Compound & Space group & Case & Theory & γ_surf [J/m2] \\
\hline
Li₂PdSn & F4̄3m, No. 216 & (210) slab & r²SCAN & 0.98 \\
CdBeO2 & Pna21 & (210) surface & r²SCAN & 0.98 \\
Sr3PbGa2Ta2O12 & R-3 & (3-1-21) surface & r²SCAN & 1.33 \\
ordered Na₀.₇₅Li₀.₂₅CO₂ & P1, No. 1 & (111̄) slab & r²SCAN & 0.32 \\
CdAl2O4 & R-3m & (11-23) surface & r²SCAN & 0.66 \\
Ti3N2S & P63/mmc & (0001) surface & r²SCAN & 1.31 \\
YCu₈ & R3̄m, No. 166 & (101̄4) slab & r²SCAN & 1.54 \\
Fe₅Zn & P4/mmm, No. 123 & (001) slab & r²SCAN & 1.76 \\
AuIn & Fm3̄m, No. 225 & (210) slab & r²SCAN & 0.61 \\
KCuHfS3 & Cmcm & (010) surface & r²SCAN+rVV10 & 0.46 \\
In7GaGe7O24(CO4) & P1 & (10-1) surface & r²SCAN & 1.09 \\
Cu₂O₃ & Fdd2, No. 43 & (111) slab & r²SCAN & 0.88 \\
RaLa2O4 & Pnma & (100) surface & r²SCAN & 0.74 \\
Zr₃O₃N₂ & P1̄, No. 2 & (11̄0) slab & r²SCAN & 1.21 \\
In₂GaN₃ & Pna2₁, No. 33 & (110) slab & r²SCAN & 1.60 \\
Zr₁₉Te₂₀ & Pm, No. 6 & (102̄) slab & r²SCAN & 0.93 \\